{"formula": "aluminum nitride AlN", "sg": "Fm-3m", "case": "substitutional Cl on the N site, 3.7% Cl", "xc": "MVS", "theoretical largest eigenvalue gap in the neighborhood of the Fermi level [eV]": 4.637, "theoretical energy gap between occupied and unoccupied states [eV]": 0.000, "lab value": "undoped AlN (wurtzite, P63mc): band gap 6.23 eV (direct)"}
{"formula": "Mg2GeO4", "sg": "Fd-3m", "case": "substitutional Cd on the Mg site, 1 in 16", "xc": "DFT (PBEsol)", "theoretical largest eigenvalue gap in the neighborhood of the Fermi level [eV]": 2.700, "theoretical energy gap between occupied and unoccupied states [eV]": 2.700, "lab value": "Mg2GeO4 (spinel, Fd-3m): optical gap 5.1 eV (film, spectroscopic ellipsometry)"}
{"formula": "cadmium mercury zinc telluride Cd3HgZn3Te7", "sg": "Cm", "case": "substitutional Mn on the Zn site (site 2 of 3), 1 in 9", "xc": "DFT (PBEsol)", "theoretical largest eigenvalue gap in the neighborhood of the Fermi level [eV]": 0.508, "theoretical energy gap between occupied and unoccupied states [eV]": 0.508}
{"formula": "SnGe2STe2", "sg": "P3m1", "case": "neutral Te-on-S antisite, 24-atom cell", "xc": "hybrid DFT (HSE06)", "theoretical largest eigenvalue gap in the neighborhood of the Fermi level [eV]": 0.714, "theoretical energy gap between occupied and unoccupied states [eV]": 0.714}
{"formula": "scheelite-type YVO4", "sg": "I41/a", "xc": "DFT (LDA)", "theoretical largest eigenvalue gap in the neighborhood of the Fermi level [eV]": 2.816, "theoretical energy gap between occupied and unoccupied states [eV]": 2.816, "lab value": "YVO4 (I41/amd): band gap 3.8 eV"}
{"formula": "cadmium indium gallium oxide CdInGaO4", "sg": "Cm", "xc": "HISS", "theoretical largest eigenvalue gap in the neighborhood of the Fermi level [eV]": 3.153, "theoretical energy gap between occupied and unoccupied states [eV]": 3.153}
{"formula": "KNaLaNbO5", "sg": "P4/nmm", "case": "substitutional Hf on the Nb site, 1 in 4", "xc": "HSE12s", "theoretical largest eigenvalue gap in the neighborhood of the Fermi level [eV]": 4.787, "theoretical energy gap between occupied and unoccupied states [eV]": 0.000, "net spin magnetisation per cell [μ_B]": 1, "largest atomic spin magnetic moment [μ_B]": 0.131}
{"formula": "wadsleyite (Mg2SiO4)", "sg": "Imma", "case": "substitutional Ag on the Si site, 1 in 8", "xc": "hybrid DFT (HSE06)", "theoretical largest eigenvalue gap in the neighborhood of the Fermi level [eV]": 3.858, "theoretical energy gap between occupied and unoccupied states [eV]": 1.650, "net spin magnetisation per cell [μ_B]": 3, "largest atomic spin magnetic moment [μ_B]": 0.702, "lab value": "undoped Mg2SiO4 (forsterite, Pnma): band gap 7.8 eV"}
{"formula": "Sr2CaMoN4", "sg": "Pmn21", "case": "neutral Ca vacancy, 32-atom cell", "xc": "DFT (r2SCAN)", "theoretical largest eigenvalue gap in the neighborhood of the Fermi level [eV]": 2.508, "theoretical energy gap between occupied and unoccupied states [eV]": 0.019}
{"formula": "scandium indium aluminum nitride Sc2In3AlN6", "sg": "Pmm2", "case": "neutral Sc-site vacancy (site 2 of 2), 48-atom cell", "xc": "DD-r2SCANH", "remark": "doubtful: the moment doesn't fit the electron count, so bands are partly filled on this k-mesh", "theoretical largest eigenvalue gap in the neighborhood of the Fermi level [eV]": 1.163, "theoretical energy gap between occupied and unoccupied states [eV]": 0.000, "net spin magnetisation per cell [μ_B]": 1.25, "largest atomic spin magnetic moment [μ_B]": 0.442}
{"formula": "Ga5As2Sb3", "sg": "Cm", "case": "neutral Ga-site vacancy (site 3 of 5), 30-atom cell", "xc": "DFT (r2SCAN)", "theoretical largest eigenvalue gap in the neighborhood of the Fermi level [eV]": 0.510, "theoretical energy gap between occupied and unoccupied states [eV]": 0.000}
{"formula": "barium strontium niobium oxide Ba3SrNb2O9", "sg": "P-3m1", "case": "substitutional Hf on the Nb site, 1 in 4", "xc": "hybrid DFT (HSE06)", "theoretical largest eigenvalue gap in the neighborhood of the Fermi level [eV]": 3.507, "theoretical energy gap between occupied and unoccupied states [eV]": 0.000, "net spin magnetisation per cell [μ_B]": 1, "largest atomic spin magnetic moment [μ_B]": 0.301}
{"formula": "wurtz-stannite MgCu2SiSe4", "case": "substitutional C on the Si site, 1 in 4", "xc": "DFT (r2SCAN)", "theoretical largest eigenvalue gap in the neighborhood of the Fermi level [eV]": 1.055, "theoretical energy gap between occupied and unoccupied states [eV]": 1.055}
{"formula": "Hg3Zn5S4Se4", "sg": "Pm", "case": "neutral Hg-on-Zn antisite (site 4 of 5), 32-atom cell", "xc": "SCAN0", "theoretical largest eigenvalue gap in the neighborhood of the Fermi level [eV]": 2.049, "theoretical energy gap between occupied and unoccupied states [eV]": 2.049}
{"formula": "strontium gallium oxide SrGa4O7", "sg": "C2/c", "case": "substitutional As on the O site (site 4 of 4), 1 in 14", "xc": "PBE0", "theoretical largest eigenvalue gap in the neighborhood of the Fermi level [eV]": 2.203, "theoretical energy gap between occupied and unoccupied states [eV]": 2.203, "net spin magnetisation per cell [μ_B]": 1, "largest atomic spin magnetic moment [μ_B]": 0.362}
{"formula": "Sr2AlNbO6", "sg": "Fm-3m", "xc": "DFT (LDA)", "theoretical largest eigenvalue gap in the neighborhood of the Fermi level [eV]": 2.975, "theoretical energy gap between occupied and unoccupied states [eV]": 2.975}
{"formula": "In2Al3As2Sb3", "sg": "Cm", "xc": "LAK", "theoretical largest eigenvalue gap in the neighborhood of the Fermi level [eV]": 0.952, "theoretical energy gap between occupied and unoccupied states [eV]": 0.952}
{"formula": "Pb2Cd2S3Te", "sg": "P1", "case": "neutral Cd-on-Pb antisite (next to 5 S and 1 Te), 32-atom cell", "xc": "DFT (r2SCAN)", "theoretical largest eigenvalue gap in the neighborhood of the Fermi level [eV]": 0.978, "theoretical energy gap between occupied and unoccupied states [eV]": 0.978}
{"formula": "silver zinc chloride Ag2ZnCl4", "sg": "I-4", "case": "neutral Ag-on-Zn antisite, 35-atom cell", "xc": "DFT (PBEsol)", "theoretical largest eigenvalue gap in the neighborhood of the Fermi level [eV]": 2.016, "theoretical energy gap between occupied and unoccupied states [eV]": 0.041}
{"formula": "barium rhodium oxide BaRh4O8", "sg": "R-3m", "case": "substitutional S on the O site (site 1 of 2), 1 in 16", "xc": "hybrid DFT (HSE06)", "theoretical largest eigenvalue gap in the neighborhood of the Fermi level [eV]": 1.993, "theoretical energy gap between occupied and unoccupied states [eV]": 0.124}
{"formula": "δ′-SrSiO3", "case": "substitutional In on the Si site (site 1 of 2), 1 in 8", "xc": "hybrid DFT (HSE06)", "theoretical largest eigenvalue gap in the neighborhood of the Fermi level [eV]": 3.519, "theoretical energy gap between occupied and unoccupied states [eV]": 1.956, "net spin magnetisation per cell [μ_B]": 1, "largest atomic spin magnetic moment [μ_B]": 0.850}
{"formula": "delafossite CuAlO2", "sg": "R-3m", "xc": "HISS", "theoretical largest eigenvalue gap in the neighborhood of the Fermi level [eV]": 4.478, "theoretical energy gap between occupied and unoccupied states [eV]": 4.478}
{"formula": "alpha-K3NiO2", "case": "substitutional Ag on the Ni site, 1 in 4", "xc": "hybrid DFT (HSE06)", "theoretical largest eigenvalue gap in the neighborhood of the Fermi level [eV]": 2.517, "theoretical energy gap between occupied and unoccupied states [eV]": 2.517, "largest atomic spin magnetic moment [μ_B]": 0.944}
{"formula": "GaBNP", "sg": "Pmc21", "case": "neutral P vacancy, 32-atom cell", "xc": "hybrid DFT (HSE06)", "theoretical largest eigenvalue gap in the neighborhood of the Fermi level [eV]": 1.267, "theoretical energy gap between occupied and unoccupied states [eV]": 0.000}